First-principles data

compound, symmetry, case, functional, result
AlCo₂Sc, "Fm3̄m, No. 225", "double counting: fixed, bands: r2scan, kelvin: 600", "r2SCAN+DMFT at 600 K with a fixed double counting, paramagnetic", "DMFT gap in the paramagnetic phase 0.0 eV; mass renormalisation factor within DMFT 1.20; electronic specific heat coefficient γ per formula unit from dynamical mean-field theory 1.2 mJ/(mol K²); largest long-time local moment (z component, paramagnetic DMFT) 0.04 Bohr magnetons; largest DMFT instantaneous on-site magnetic moment (z component) 1.34 Bohr magnetons"
L10 FeNi, -, (201) facet, DFT-r2SCAN, γ_surf 2.56 J m-2